DFT (r2SCAN) gives Yb3Ni7B2 (space group R-3m) a cell volume per atom of 13 Å³/atom. HSEsol gives Mg13AlTe7Se7 (space group R3) a cell volume per atom of 29 Å³/atom. r2SCAN+U+rVV10 gives Cu$_{5}$TaO$_{6}$ (copper tantalum oxide) (space group C2/c) a cell volume per atom of 12 Å³/atom. DFT (r2SCAN) predicts that Sc$_{17}$Ti$_{4}$Ta$_{4}$C$_{21}$ (scandium titanium tantalum carbide) (space group P-1) has a cell volume per atom of 13 Å³/atom. hybrid DFT (HSE06) predicts that Cu$_{2}$ZnGeO$_{4}$ (space group I-42d) has a cell volume per atom of 14 Å³/atom. DFT (r2SCAN) predicts that Na$_{2}$Tl$_{5}$Ag$_{3}$Mg$_{2}$Hg$_{2}$S$_{14}$ (space group P2$_{1}$) has a cell volume per atom of 26 Å³/atom. r2SCAN+U gives FeSbO3 (space group P21/c) a cell volume per atom of 15 Å³/atom. DFT (r2SCAN) predicts that NaLa$_{4}$InGe$_{2}$Te$_{3}$ (space group P3m1) has a cell volume per atom of 34 Å³/atom.